| compound | symmetry | case | theory | remark | substitution energy [eV] |
|---|---|---|---|---|---|
| ZrTe | - | Cl substituting for Te in a sheet, 1 in 18 | DFT (LDA) | doubtful: it includes the strain energy of another functional's geometry | -0.12 |
| MgTiTa | No. 129 | W-for-Ta substitution, substitution level 1/8 | DFT-r2SCAN | - | -0.16 |
| Mn5Si3-type Zr₅Si₃ | - | Fe-for-Si substitution, substitution level 1/12 | DFT-r2SCAN | - | 2.94 |
| α-magnesium silver antimonide | - | Au-for-Ag substitution (9-fold site), substitution level 1/8 | DFT-r2SCAN | - | -0.44 |
| iron tetraboride (FeB₄) | No. 58 | C-for-B substitution (6-fold site), substitution level 1/32 | DFT-PBEsol | - | 1.59 |
| Cr₄VTe₈ | No. 164 | Sb-for-Te substitution (4-fold site), substitution level 1/16 | SevenNet-l3i5 (machine-learned potential) | - | 0.39 |
| Y₃Tl | No. 166 | In-for-Tl substitution, biaxial ε∥ = +0.75% on (111), doping level 1/9 | MACE-MPA-0 (machine-learned potential) | - | -0.35 |
| W₂Mo₄C₅Si | No. 156 | Sb-for-Si substitution, substitution level 1/4 | rev-vdW-DF2 | doubtful: it includes the strain energy of another functional's geometry | 3.01 |
| MgTi₂Ir₂Co₂Al | No. 115 | Zn-for-Al substitution, substitution level 1/4 | r2SCAN+rVV10 | doubtful: it includes the strain energy of another functional's geometry | 1.45 |
| HfCoSi | No. 62 | W-for-Hf substitution, substitution level 1/8 | PET-OMat-S (machine-learned potential) | - | 1.32 |
| zinc silicate-II | - | Be-for-Zn substitution, substitution level 1/8 | PET-OMat-S+D3(BJ) (machine-learned potential) | - | -2.15 |